First-principles data

* the sublimation 1/2 Ti2(C6H15NSi)2(NMe2)4(s) → TiC10H27N3Si(g) (C6H15NSi has SMILES CC(C)(C)[Si](C)(C)[N-2]), molecular crystal, space group P21/c, 2 formula units per primitive cell: r²SCAN+rVV10//rev-vdW-DF2 (remark: the same calculation in rev-vdW-DF2 missed its lab check on differences between like compounds) static sublimation energy (no vibrations) 308.4 kJ/mol, sublimation enthalpy at 298 K 304.4 kJ/mol
* wurtzite Al0.75Sc0.25N with charge-compensating vacancies on 4.17% of cation sites and 4.17% of N sites, zero stress, single Al34Sc12N46 SQS, homogeneous polarization switching via the nonpolar h-BN-like phase: r2SCAN (remark: not checked against measurements) switching barrier 81.1 meV per formula unit, energy of the reversed state relative to the start, with the dopants left in place 0.3 meV per formula unit
* hexagonal MoP (P-6m2), WC-type phase, stretched in the [10-10] direction under uniaxial stress conditions: RPBE true tensile stress (at 15% tensile strain) 27.1 GPa, true tensile stress (at 17.5% tensile strain) 28.3 GPa, true tensile stress (at 18.6% tensile strain) 28.5 GPa, true tensile stress (at 20% tensile strain) 28.2 GPa, true tensile stress (at 22.5% tensile strain) 26.7 GPa
* freestanding Hf0.5Zr0.5O2 membrane with (001) faces and 6 cation layers, derived from the tetragonal P42/nmc polymorph, 2 O replaced (2 F for each) per 26 Å² surface cell per side, layer-by-layer Hf/Zr ordering, indices of the 3.6 × 3.6 × 5.2 Å bulk cell: r²SCAN+rVV10 (remark: not checked against measurements) energy of the crystal that it was cut from relative to the bulk monoclinic (P21/c) phase 94.5 meV per cation
* bare Si(100), with buckled dimers (p(2×2)), (tert-butyl)phosphine adsorbed, 1.18 nm² cell: HSE06-D3(BJ)//r²SCAN+rVV10 (remark: not checked against measurements) molecular adsorption energy (negative if bound) -2.00 eV
* HfO2/nitrided SiO2 on Si(001), mean line of the regular O atoms inside the amorphous SiO2 on the channel's upper face in a stack: r²SCAN ΔSCF on HSE06 geometries (remark: one small model of the interface) core-level O 1s binding energy (from the valence band maximum of Si, calibrated to one measured line) 532.05 eV
* N_S in free-standing monolayer 2H-WS2 under 2% biaxial compressive strain: r²SCAN+rVV10 + spin-orbit coupling (remark: such values missed their lab check) transition level above valence band (0/-1) 0.58 eV, transition level below conduction band (0/-1) 1.19 eV, transition level relative to the vacuum level (0/-1) -5.08 eV
* the reaction CH* + O* → OH* + C* on W(110): harmonic transition-state theory on optB88-vdW//rev-vdW-DF2 (remark: the same calculation in rev-vdW-DF2 missed its lab check on barriers) log10 of the forward rate constant in s⁻¹ (200 °C, per site at unit coverages) -10.6, log10 of the forward rate constant in s⁻¹ (300 °C, per site at unit coverages) -6.4, log10 of the forward rate constant in s⁻¹ (400 °C, per site at unit coverages) -3.5, log10 of the backward rate constant in s⁻¹ (300 °C, per site at unit coverages) 6.4
* bare m-HfO2(-111) surface, O atom (bonded to C; 5.3 Å above the adsorbate-free surface's top heavy atom) of intact adsorbed Mo(CO)6, 0.76 nm⁻² coverage: HSE06 ΔSCF on r²SCAN+rVV10 geometries (remark: not checked against measurements) core-level O 1s binding-energy shift (relative to O bonded to C in gaseous hexacarbonylmolybdenum) -1.87 eV
* gas-phase abstraction TiCpCl3 + CH3 → TiCpCl2 + CH3Cl: r²SCAN-D4//ωB97X-D3(BJ) (remark: the same calculation in ωB97M-V missed its lab check on transition metals' reaction enthalpies) reaction enthalpy at 298 K 36.7 kJ/mol
* the reactant complex of the gas-phase reaction CoCp(CO) + HOSiH2OSiH2OH → CoH(OSiH2OSiH2OH)Cp(CO), triplet; second reactant: a molecular model of a pair of neighbouring silanols; surface modeled: silica: PBE0-D3(BJ)//ωB97X-D3(BJ) (remark: not checked against measurements) enthalpy at 298 K relative to the separated reactants -47.7 kJ/mol
* the gas-phase reaction HCl + Si(NH2)3 → H + SiCl(NH2)3, second reactant: a molecular model of a K centre, which is a threefold Si with an unpaired electron; surface modeled: silicon nitride: ωB97M-V//ωB97X-D3(BJ) Eckart tunneling factor at the highest transition state (100 °C) 1.1, Eckart tunneling factor at the highest transition state (200 °C) 1.1, Eckart tunneling factor at the highest transition state (300 °C) 1, Eckart tunneling factor at the highest transition state (400 °C) 1
* the aqueous cleavage of the B-N bond of B(OH)2-NHB(NH2)2 (a cluster model of boron nitride) by HF2⁻, 3 further explicit waters, etchant at 1 mol/L, associative path: ωB97M-V/SMD//B3LYP-D4 (remark: this method missed its lab check) Gibbs energy of the product complex relative to the separated reactants (25 °C) -14.4 kJ/mol
* amorphous Al2O3 film surface carrying 7.2 fluorine atoms per nm², reaction Al(C2H5)3* → Al vacancy + Al(C2H5)3(g) at a top Al atom (originally bonded to 2 O and 2 F), in-plane supercell area: 1.11 nm2: HSE06-D3(BJ)//r²SCAN+rVV10 (remark: not checked against measurements; a state may be metastable; one patch of a glass that a learned potential made; the surface is metastable, as it has a lower form) desorption energy of the etch product 1.63 eV
* the reaction CH2CCHC* → CHCCHC* + H* on Ru(0001): harmonic transition-state theory on optB88-vdW//rev-vdW-DF2 (remark: the same calculation in rev-vdW-DF2 missed its lab check on barriers) log10 of the forward rate constant in s⁻¹ (200 °C) 8.7, log10 of the forward rate constant in s⁻¹ (300 °C) 9.5, log10 of the forward rate constant in s⁻¹ (400 °C) 10.1, log10 of the backward rate constant in s⁻¹ (300 °C, per site at unit coverages) 6.9
* isolated Sn⁰–Hg⁰ atom pair, lowest state found, positive when the dipole vector (− to +) points toward Hg: scalar-relativistic r²SCAN dipole moment (0.9 Å apart) -1.32 D, dipole moment (1 Å apart) -0.41 D, dipole moment (1.1 Å apart) 0.35 D, dipole moment (1.2 Å apart) -0.61 D, dipole moment (1.3 Å apart) -0.56 D, dipole moment (1.4 Å apart) -0.11 D
* first-layer C_Si antisite with one dangling bond and three C nearest neighbors close to the SiO2 interface on the polar surfaces of 4H-SiC (model 4), 0.9 Å into the 4H-SiC from interface 1, the Si face, (0001), of 4H-SiC against SiO2, total charge 0, reaction: C-H → bare C + H in a nearby bond: r2SCAN (remark: one path at one site in one model; the products have a lower arrangement; only H's modes are counted; the same calculation in HSE06 missed its lab check) zero-point correction to the forward barrier (with hydrogen) -0.116 eV, zero-point correction to the forward barrier (with deuterium) -0.082 eV, zero-point correction to the reverse barrier (with hydrogen) -0.049 eV, zero-point correction to the reverse barrier (with deuterium) -0.035 eV, zero-point correction to the reaction energy (with hydrogen) -0.067 eV, zero-point correction to the reaction energy (with deuterium) -0.047 eV
* low-cristobalite SiO2(101) (single-silanol coverage: 4.9 nm⁻²), loss peak (mostly the antisymmetric Si-O stretch of O bonded to two Si) in the infrared difference spectrum (after less before, reacting groups only, field normal to the surface, 20 cm-1 line width) of the step O-SiH2I* + H2O → O-SiH2(OH)* + HI (earlier: SiH2I2 binds at O-H and loses I as HI), slab model with a cell area of 1.6 nm²: r²SCAN+rVV10 (remark: such values missed their lab check in r2SCAN+rVV10; the product may have lower forms) harmonic wavenumber 1169 cm-1
* amorphous InGaZnO4 (cooled at 270 K/ps), Ga atom (bonded to 4 O; 3.75 Å from the defect) at an O vacancy (charge +2; the missing O was bonded to 3 In and 1 Ga; nearest metals In at 2.0 Å, In at 2.2 Å, Ga at 2.8 Å, In at 2.8 Å and In at 3.5 Å): HSE06 on r²SCAN geometries (remark: such values missed their lab check; a learned potential made the glass; the structure isn't a minimum in HSE06; includes a lasting rearrangement of the glass) quadrupole coupling C_Q of ⁷¹Ga -9.3 MHz
* gaseous MoCp2(OH), name: bis(cyclopentadienyl)(hydroxo)molybdenum: ωB97M-V without VV10//ωB97X-D3(BJ) (remark: not checked against measurements) mean static electronic polarizability 21.1 Å³
* the aqueous oxidation of the Si-Sb bond of SiH2(OH)-SbH2 (a cluster model of antimony-doped silicon) by HO2⁻, 3 further explicit waters, etchant at 1 mol/L, multistep oxidation: r²SCAN-D4/SMD//B3LYP-D4 (remark: this method missed its lab check) Gibbs energy of the reactant complex relative to the separated reactants (25 °C) -15.2 kJ/mol, Gibbs energy of the first transition state relative to the separated reactants (Si-O forms, 25 °C) 21.5 kJ/mol, Gibbs energy of the intermediate relative to the separated reactants (adduct, 25 °C) -11.7 kJ/mol, Gibbs energy of the second transition state relative to the separated reactants (Sb-O forms, Si-Sb breaks and O-O breaks, 25 °C) -11.8 kJ/mol, Gibbs energy of the product complex relative to the separated reactants (25 °C) -416.0 kJ/mol
* In-Zn-O in the amorphous phase (In:Zn at. ratio 1:1), In atom (bonded to 6 O at 2.12 to 2.30 Å), melt-quench model no. 4, without defects: HSE06 on r²SCAN geometries (remark: such values missed their lab check, which had only other elements; a learned potential made the glass) quadrupole coupling C_Q of ¹¹⁵In -146 MHz
* gaseous GaI2: ωB97M-V//PBE0-D3(BJ) ground-state spin multiplicity 2
* amorphous 2:3:1 indium-gallium-zinc oxide, O atom (bonded to 2 In, 1 Ga and 1 Zn; 3.88 Å from the defect) at interstitial H (charge -1; as a hydroxyl; nearest metals Ga at 2.5 Å, Ga at 2.7 Å, In at 2.8 Å, In at 3.0 Å and Ga at 3.2 Å): r2SCAN (remark: such values missed their lab check; a learned potential made the glass; it may ionize in a larger cell; metals trap two of the electrons, and in HSE06 such forms are almost never as stable as charge +1) quadrupole coupling C_Q of ¹⁷O -3.12 MHz, field-gradient asymmetry η 0.66